C$_6$MoTaW$_4$ (space group #156) by DFT-r2SCAN => formation energy 0.34 eV/atom
GeSi$_5$ (space group #156), +2.4% uniaxial strain parallel to [11$\bar{2}$0] by DFT-r2SCAN => energy relative to the unstrained cell 6.303 meV/atom, uniaxial stress, positive in tension 4.083 GPa
Cd$_5$Cu (space group #65), pressure: 4 GPa by MS-B86bl => density of states within about 0.2 eV of the Fermi level 0.333 states/eV per atom
C14H10Cl4FeO2S7 (space group P-1), at 4 GPa by TASK => magnetic moment 0.13 μB/atom
C$_3$Si$_2$ (space group #12) by DFT-HSE06 => calculated band gap 1.91 eV
aluminum tantalate (AlTaO$_4$) (space group #63) by BLYP => formation energy -3.01 eV/atom
HfIrLiSn (space group #216) by BLYP => volume 17.6 Å³/atom
Nb$_3$W$_2$ (space group #12) by DFT-HSE06 => formation energy -0.04 eV/atom
TaWN2 (space group P-6m2) by DFT-PBEsol => density of states within about 0.2 eV of the Fermi level 0.409 states/eV per atom, mean Fermi velocity 5.564 10⁵ m/s
CdKSnTe$_4$Tl (space group #23) by DFT-PBEsol => lowest optical phonon at the zone centre (negative if imaginary) 22.95 cm⁻¹
3R-niobium disulfide by TASK => mean Fermi velocity 2.243 10⁵ m/s
IrNi$_3$Ti$_4$ (space group #166) by PET-OMat-S (machine-learned potential) => shear modulus (Hill average) 28.86 GPa, Young's modulus (Hill average) 81.91 GPa, elastic constant C11 229.4 GPa, elastic constant C12 154.4 GPa, elastic constant C13 129.3 GPa, elastic constant C33 237.6 GPa
CCuNO (space group #8) by rVV10 (remark: doubtful) => hole mass (harmonic mean over directions) 5.176 m_e
C$_4$HfPTa$_4$ (space group #139) by MACE-MPA-0 (machine-learned potential) => formation energy -0.58 eV/atom
Cd$_6$S$_2$Se$_3$Te (space group #8) by DFT-PBEsol => volume 28.0 Å³/atom
Sc6CSb (space group R-3) by MACE-MPA-0 (machine-learned potential) (remark: doubtful) => shear modulus (Hill average) 35.25 GPa, Young's modulus (Hill average) 89.90 GPa, elastic constant C11 111.2 GPa, elastic constant C12 54.99 GPa, elastic constant C13 33.70 GPa, elastic constant C33 132.4 GPa